## Re (P6$_3$/mmc), freestanding 0.63-nm-thick (10-11)-oriented thin film, 6-atomic-layer slab, Re-terminated on both sides with an unrelaxed first interlayer spacing of 0.35 Å
RPBE on rescaled r2SCAN geometries results
remark: this method missed its lab check on elements' work functions
work function: 4.81 eV

## the reaction Ni(tmeda)Cl* + AlH3Cl* → NiH(tmeda)Cl* + AlH2Cl* on Al-terminated Ni2Al3(10-11), tmeda: tetramethylethylenediamine
harmonic transition-state theory on rev-vdW-DF2 results
remark: this method missed its lab check on barriers; the barrier may be far too high, as the path may not begin at the reactant's lowest pose; only an estimate, as no saddle converged
log10 of the forward rate constant in s⁻¹ (200 °C, per site at unit coverages): 7.2
log10 of the forward rate constant in s⁻¹ (300 °C, per site at unit coverages): 8.2
log10 of the forward rate constant in s⁻¹ (400 °C, per site at unit coverages): 9.0
log10 of the backward rate constant in s⁻¹ (300 °C, per site at unit coverages): 7.5

## protonolysis reaction AlH(CH$_3$O)(CH$_3$)(g) + CH$_3$OH(g) → AlH(CH$_3$O)$_2$(g) + CH$_4$(g)
ωB97X-D3(BJ) results
activation entropy at 298 K and 1 bar (from separated reactants, singlet path): -161.3 J/(mol K)
zero-point contribution to the activation enthalpy (from separated reactants, singlet path): -3.5 kJ/mol

## bilayer of BiTeI (Te-Bi-I from the bottom) in AbC AcB stacking, stacking order: bottom → top, anions: uppercase
r2SCAN+rVV10 results
remark: not checked against measurements
valence band maximum relative to the vacuum above (at 0.24 of the way from Γ to K): -6.147 eV
share of the valence band maximum on layer 1 from the bottom: 6 %
share of the valence band maximum on layer 2 from the bottom: 94 %
conduction band minimum relative to the vacuum above (at Γ): -4.686 eV
share of the conduction band minimum on layer 1 from the bottom: 90 %
share of the conduction band minimum on layer 2 from the bottom: 10 %

## β-Si$_3$N$_4$(0001) surface with 6.0 NH$_2$ and 6.0 NH groups per nm², etch step (*N)2(*NH)Si(NH2) + HF(g) + MeOH(g) → (*N)2(*NH)SiF + CH3OH(g) + NH3(g) (HF replacing NH2, with MeOH as the proton's relay), simulation cell with a 1.50 nm² cross-section parallel to the surface
r2SCAN+rVV10 results
remark: this method missed its lab check on barriers; other bonds change too
activation barrier (from the adsorbed state): 1.13 eV

## a free-standing (-101) film of 8 cation layers cut from monoclinic (P21/c) HfO2, with 4 H2O taken up on each face per 35 Å² cell
r2SCAN+rVV10 results
remark: not checked against measurements; some molecules are loosely bound and turn easily; sensitive to the arrangement of H; the k-mesh can miss a band edge
ionisation energy (mean of both faces): 6.96 eV
electron affinity (mean of both faces): 2.31 eV

## bare Mo(110) surface, band of the C-C stretch of CH3 bonded to C (mixed with the rock of CH2 bonded to C and Ru; the higher in wavenumber of 2 such; one mode per cell) at the reacting site after the step Ru(dmbd)(CO)3 → Ru(dmbd)(CO)2* + CO* (dmbd = 2,3-dimethylbutadiene), cell covering 1.1 square nanometres
rev-vdW-DF2 results
remark: the product may have lower forms
mean length of the stretching bonds: 1.503 Å

## hydroxylated anatase TiO$_2$(001) at a terminal OH coverage of 4.7 nm⁻², Ti atom (in Cl2HOTi; bonded to O and 2 Cl, and to 2 O of the surface) of the adsorbed product of the step O-TiCl3* + H2O → O-TiCl2(OH)* + HCl (earlier: TiCl4 binds at O-H and loses Cl as HCl), coverage = 0.78/nm2
HSE06 ΔSCF on r2SCAN+rVV10 geometries results
remark: its lab check passed, but had no case like this; the real surface's full reconstruction is left out; the product may have lower forms; less sure for a transition metal in a compound
core-level Ti 2p3/2 binding-energy shift (relative to the substrate's own line): -0.36 eV